First-principles data

- Sn5Y2 [Pmmn]: DFT-r2SCAN intrinsic resistivity at 300 K 26 μΩ cm
- YF3 [Cmcm], temp. 300 K: DFT-r2SCAN a-axis phonon thermal conductivity κph 6.5 W m⁻¹ K⁻¹, b-direction phonon thermal conductivity kph 5.2 W m⁻¹ K⁻¹, c-axis lattice thermal conductivity 6.6 W m⁻¹ K⁻¹
- NiNa4TeO6 [P-1], temp. 600 K: r2SCAN+U phonon frequency below which 50% of the heat is carried 76 1/cm, phonon frequency below which 90% of the heat is carried 245 1/cm
- ThSrBr6 [Pmma]: r2SCAN+rVV10 energy above the convex hull 32 meV/atom, cohesive energy Ec 4.26 eV per atom, ρ 5.57 g/cm^3, SOC-corrected formation energy -2.108 eV per atom
- ordered SiTe0.5Se1.5 [Cm]: r2SCAN and r2SCAN+rVV10 (remark: signs depend on the cell's orientation) ionic Pockels coefficient r11 -0.05 pm/V, ionic Pockels coefficient r33 0.34 pm/V, ionic Pockels coefficient r51 0.30 pm/V, ionic Pockels coefficient r23 0.00 pm/V, ionic Pockels coefficient r53 0.16 pm/V, ionic Pockels coefficient r31 0.23 pm/V
- Al2YN3 [Cmc21]: DFT-r2SCAN highest phonon frequency ω_max 843 1/cm, frequency of the uppermost LO branch as q → 0 843 1/cm, first moment of the normalized phonon density of states 450 1/cm, equivalent Debye temperature for the first phonon frequency moment 863 K, largest phonon band gap 0 1/cm, zero-point energy 83.7 meV/atom
- SrNi3C4O12 [R32], temp. 300 K: r2SCAN+U phonon frequency below which 50% of the heat is carried 72 1/cm, phonon frequency below which 90% of the heat is carried 189 1/cm
- Lu2BaO4 [Fd-3m], n-type carriers: HSE06 + SOC (PF/τ)_max (300 K) 2.6 ×10¹⁰ W/(m K² s), (PF/τ)_max (600 K) 7.2 ×10¹⁰ W/(m K² s), (PF/τ)_max (900 K) 13 ×10¹⁰ W/(m K² s)